{"compound": "clean Si(001)-2×1 with −3.0% in-plane biaxial strain", "system": "reaction PH3(g) → PH2* + H* (dissociative adsorption) at the two atoms of one dimer (bare Si and bare Si), surface supercell of 2.22 nm²", "method": "transition-state theory on RPBE//r2SCAN+rVV10", "remark": "r2SCAN+rVV10 missed its lab check on barriers", "log₁₀ of the rate of crossing the barrier from the gas, per free site, in s⁻¹, at p = 1 Torr and T = 400 °C": 1.6, "log₁₀ of the rate of crossing the barrier from the gas, per free site, in s⁻¹, at p = 1 Torr and T = 600 °C": 1.8, "log₁₀ of the rate of crossing the barrier from the gas, per free site, in s⁻¹, at p = 1 Torr and T = 800 °C": 2.0, "log₁₀ of the rate of crossing the barrier from the gas, per free site, in s⁻¹, at p = 1 Torr and T = 1000 °C": 2.1, "log10 k (s⁻¹) for barrier crossing from the adsorbed state, 400 °C": 7.7, "log10 k (s⁻¹) for barrier crossing from the adsorbed state, 600 °C": 8.8}
{"compound": "beta-Si3N4 (0001) surface, 6.0 NH2/nm² + 6.0 NH/nm²", "system": "reaction N-H* + ZrCl4 → N-ZrCl3* + HCl (first ligand exchange), surface supercell of 1.50 nm²", "method": "transition-state theory on RPBE//r2SCAN+rVV10", "remark": "r2SCAN+rVV10 missed its lab check on barriers; a higher saddle may lie on the way; the products lie above the transition state", "log₁₀ of the rate of crossing the barrier from the gas, per free site, in s⁻¹, at p = 1 Torr and T = 300 °C": -9.0, "log₁₀ of the rate of crossing the barrier from the gas, per free site, in s⁻¹, at p = 1 Torr and T = 400 °C": -7.5}
{"compound": "(101) surface of α-cristobalite SiO2 with a single-silanol density of 4.9 nm⁻²", "system": "etch step (*CH2)(*O)2SiF + H2O(g) → (*CH2)(*O)SiF(OH) + *OH (H2O breaking the Si-O back bond; CH2 in place of one of the site's O neighbours), in-plane cell area of 1.63 nm²", "method": "transition-state theory on rev-vdW-DF2//r2SCAN+rVV10", "remark": "r2SCAN+rVV10 missed its lab check on barriers; a higher saddle may lie on the way", "base-10 logarithm of the reaction rate in s⁻¹ per unoccupied site, starting from the gaseous reactant at 1 Torr and 25 °C": -15.9, "base-10 logarithm of the reaction rate in s⁻¹ per unoccupied site, starting from the gaseous reactant at 1 Torr and 250 °C": -8.5, "base-10 logarithm of the reaction rate in s⁻¹ per unoccupied site, starting from the gaseous reactant at 1 Torr and 600 °C": -4.4, "log₁₀ of the surface reaction rate constant k (s⁻¹) from the adsorbed state at 25 °C": -15.0, "log₁₀ of the surface reaction rate constant k (s⁻¹) from the adsorbed state at 250 °C": -3.7, "log₁₀ of the surface reaction rate constant k (s⁻¹) from the adsorbed state at 600 °C": 2.3}
{"compound": "otherwise H-covered 4H-SiC(0001) with bilayer steps", "system": "reaction SiCl4(g) → SiCl3* + Cl* (dissociative adsorption; SiCl3 goes to the C atom and Cl to the Si atom) at an atom of a step's edge and the lower terrace's nearest (bare C and bare Si), 2.62 nm² cell", "method": "transition-state theory on RPBE//r2SCAN+rVV10", "remark": "r2SCAN+rVV10 missed its lab check on barriers", "log₁₀ of the rate of crossing the barrier from the gas, per free site, in s⁻¹, at p = 1 Torr and T = 1100 °C": -2.4, "log₁₀ of the rate of crossing the barrier from the gas, per free site, in s⁻¹, at p = 1 Torr and T = 1350 °C": -1.7, "log₁₀ of the rate of crossing the barrier from the gas, per free site, in s⁻¹, at p = 1 Torr and T = 1600 °C": -1.2}
{"compound": "clean GaAs(001)-c(4×4)β", "system": "reaction Ga(CH3)3(g) → Ga(CH3)2* + CH3* (dissociative adsorption) at the two atoms of one dimer (bare As and bare As), the dimer is the middle one of its block, 1.28 nm² cell", "method": "transition-state theory on RPBE//r2SCAN+rVV10", "remark": "r2SCAN+rVV10 missed its lab check on barriers", "log₁₀ of the rate of crossing the barrier from the gas, per free site, in s⁻¹, at p = 1 Torr and T = 400 °C": -14.1, "log₁₀ of the rate of crossing the barrier from the gas, per free site, in s⁻¹, at p = 1 Torr and T = 550 °C": -11.4, "log₁₀ of the rate of crossing the barrier from the gas, per free site, in s⁻¹, at p = 1 Torr and T = 700 °C": -9.6}
{"compound": "Si(001)-(2×1) with spectator H adatoms and a single Ge atom buried directly below the reaction site", "system": "reaction Si2H6(g) → SiH3* + SiH3* (dissociative adsorption) at the two atoms of one dimer (bare Si and bare Si), surface supercell of 2.36 nm²", "method": "transition-state theory on RPBE//r2SCAN+rVV10", "remark": "r2SCAN+rVV10 missed its lab check on barriers", "log₁₀ of the rate of crossing the barrier from the gas, per free site, in s⁻¹, at p = 1 Torr and T = 400 °C": -5.5, "log₁₀ of the rate of crossing the barrier from the gas, per free site, in s⁻¹, at p = 1 Torr and T = 600 °C": -3.8, "log₁₀ of the rate of crossing the barrier from the gas, per free site, in s⁻¹, at p = 1 Torr and T = 800 °C": -2.7, "log₁₀ of the rate of crossing the barrier from the gas, per free site, in s⁻¹, at p = 1 Torr and T = 1000 °C": -1.9}
{"compound": "H-terminated Ge(111) (one H per surface Ge atom)", "system": "etch step (*Ge)3Ge(OH) + HF(g) → (*Ge)2GeF(OH) + *GeH (HF breaking the Ge-Ge back bond), in-plane cell area of 1.25 nm²", "method": "transition-state theory on HSE06-D3(BJ)//r2SCAN+rVV10 with a ωB97M-V cluster correction", "remark": "r2SCAN+rVV10 missed its lab check on barriers; a structure isn't fully relaxed", "base-10 logarithm of the reaction rate in s⁻¹ per unoccupied site, starting from the gaseous reactant at 1 Torr and 25 °C": -27.0, "base-10 logarithm of the reaction rate in s⁻¹ per unoccupied site, starting from the gaseous reactant at 1 Torr and 250 °C": -14.1, "base-10 logarithm of the reaction rate in s⁻¹ per unoccupied site, starting from the gaseous reactant at 1 Torr and 600 °C": -7.1}
{"compound": "tetragonal SrTiO3(001) exposing a bare SrO surface plane", "system": "etch step CF3I(g) → CF3 (on 1 O and 2 Sr) + I (on 2 Sr) (CF3I breaking its C-I bond), cell area 1.21 nm²", "method": "transition-state theory on RPBE//r2SCAN+rVV10", "remark": "not checked against measurements", "log10 of the rate per vacant site in s⁻¹ for barrier crossing from the gas phase, 1 Torr and 250 °C": -12.3, "log10 of the rate per vacant site in s⁻¹ for barrier crossing from the gas phase, 1 Torr and 600 °C": -6.5, "log10 k (k in s⁻¹) at 25 °C, starting from the adsorbed state": -19.5, "log10 k (k in s⁻¹) at 250 °C, starting from the adsorbed state": -5.6, "log10 k (k in s⁻¹) at 600 °C, starting from the adsorbed state": 1.8}
{"compound": "amorphous HfO2 with 6.7 F/nm²", "system": "ligand transfer F* + Al(CH3)3 → CH3* + AlF(CH3)2, which hands CH3 to a top Hf atom (originally bonded to 5 F and 1 O), cell area 1.19 nm²", "method": "transition-state theory on RPBE//r2SCAN+rVV10", "remark": "r2SCAN+rVV10 missed its lab check on barriers; a higher saddle may lie on the way; a lower path may exist; one patch of a glass that a learned potential made; the products lie above the transition state; the surface is metastable, as it has a lower form", "log10 of the rate per vacant site in s⁻¹ for barrier crossing from the gas phase, 1 Torr and 150 °C": -13.3, "log10 of the rate per vacant site in s⁻¹ for barrier crossing from the gas phase, 1 Torr and 250 °C": -11.1, "log10 of the rate per vacant site in s⁻¹ for barrier crossing from the gas phase, 1 Torr and 350 °C": -9.6, "log10 k (k in s⁻¹) at 150 °C, starting from the adsorbed state": -2.3, "log10 k (k in s⁻¹) at 250 °C, starting from the adsorbed state": 0.4, "log10 k (k in s⁻¹) at 350 °C, starting from the adsorbed state": 2.2}
{"compound": "otherwise H-covered Si0.75Ge0.25(001)-2×1, strained to the lattice of Si (−1.0%)", "system": "reaction SiHCl3(g) → SiHCl2* + Cl* (dissociative adsorption) at the two atoms of one dimer (bare Ge and bare Ge), 2.36 nm² cell", "method": "transition-state theory on HSE06-D3(BJ)//r2SCAN+rVV10", "remark": "r2SCAN+rVV10 missed its lab check on barriers; one random arrangement of the alloy", "log₁₀ of the rate of crossing the barrier from the gas, per free site, in s⁻¹, at p = 1 Torr and T = 400 °C": 1.5, "log₁₀ of the rate of crossing the barrier from the gas, per free site, in s⁻¹, at p = 1 Torr and T = 600 °C": 1.5, "log₁₀ of the rate of crossing the barrier from the gas, per free site, in s⁻¹, at p = 1 Torr and T = 800 °C": 1.5, "log₁₀ of the rate of crossing the barrier from the gas, per free site, in s⁻¹, at p = 1 Torr and T = 1000 °C": 1.5, "log10 k (s⁻¹) for barrier crossing from the adsorbed state, 400 °C": 8.8, "log10 k (s⁻¹) for barrier crossing from the adsorbed state, 600 °C": 9.5}
{"compound": "otherwise H-covered Si0.25Ge0.75(001)-2×1", "system": "reaction Si2H6(g) → SiH3* + SiH3* (dissociative adsorption) at the two atoms of one dimer (bare Si and bare Si), 2.51 nm² cell", "method": "transition-state theory on HSE06-D3(BJ)//r2SCAN+rVV10 with a ωB97M-V cluster correction", "remark": "r2SCAN+rVV10 missed its lab check on barriers; one random arrangement of the alloy", "log₁₀ of the rate of crossing the barrier from the gas, per free site, in s⁻¹, at p = 1 Torr and T = 300 °C": 0.0, "log₁₀ of the rate of crossing the barrier from the gas, per free site, in s⁻¹, at p = 1 Torr and T = 400 °C": 0.3, "log₁₀ of the rate of crossing the barrier from the gas, per free site, in s⁻¹, at p = 1 Torr and T = 500 °C": 0.5, "log10 k (s⁻¹) for barrier crossing from the adsorbed state, 300 °C": 6.4, "log10 k (s⁻¹) for barrier crossing from the adsorbed state, 400 °C": 7.3, "log10 k (s⁻¹) for barrier crossing from the adsorbed state, 500 °C": 8.0}
{"compound": "Ru(0001), with a quarter layer of O in hcp hollows (2×2)", "system": "etch step HF(g) → F (on 1 Ru) + H (on 1 O) (HF splitting its H-F bond, starting over Ru and O), cell area 1.01 nm²", "method": "transition-state theory on rev-vdW-DF2//r2SCAN+rVV10", "remark": "not checked against measurements", "log10 of the rate per vacant site in s⁻¹ for barrier crossing from the gas phase, 1 Torr and 600 °C": 4.3, "log10 k (k in s⁻¹) at 25 °C, starting from the adsorbed state": 10.5, "log10 k (k in s⁻¹) at 250 °C, starting from the adsorbed state": 11.4, "log10 k (k in s⁻¹) at 600 °C, starting from the adsorbed state": 11.9}